First-principles data

Task: estimate the transition-state theory on ωB97M-V//r2SCAN+rVV10 result for the reaction O-H* + AlHMe2 → O-AlHMe* + CH4 (AlHMe2 = hydridodimethylaluminium) at a full inhibitor layer of (dimethylamino)trimethylsilane (bound by SiMe3(NMe2) + H* → SiC3H9* + C2H7N; 0.7 per nm²) on methylated amorphous SiO2 as a model for SiOCH, with 2.8 Si–CH3 nm⁻² and 1.4 OH nm⁻² (supercell area 1.45 nm², p_gas = 10 Pa) (remark: not checked against measurements; one patch of a glass that a learned potential made; the slab may have a lower form; with estimated vibrations).
Answer: log10 of the site-normalised net rate (s⁻¹) at 150 °C, parallel reactions not considered -9.5, log10 of the site-normalised net rate (s⁻¹) at 250 °C, parallel reactions not considered -8.0 and log10 of the site-normalised net rate (s⁻¹) at 350 °C, parallel reactions not considered -6.9

Task: estimate the transition-state theory on optB88-vdW//r2SCAN+rVV10 result for the reaction N-H* + RuO4 → N-RuO3(OH)* (with one of the surface's N pulled off it and onto the Ru in the product's settled form) on aminated m-HfO2(001) with 3.8 bridging NH2/nm² and 3.8 bridging OH/nm² (supercell area 1.06 nm², p_gas = 10 Pa) (remark: r2SCAN+rVV10 missed its lab check on sticking probabilities; includes a rearrangement of the surface; the product can fall back, so it assumes a further step that takes 1 s; the slab has a lower form).
Answer: log10 of the site-normalised net rate (s⁻¹) at 150 °C, parallel reactions not considered -7.0, log10 of the site-normalised net rate (s⁻¹) at 250 °C, parallel reactions not considered -5.6, log10 of the site-normalised net rate (s⁻¹) at 350 °C, parallel reactions not considered -5.6 and log10 of the site-normalised net rate (s⁻¹) at 450 °C, parallel reactions not considered -6.5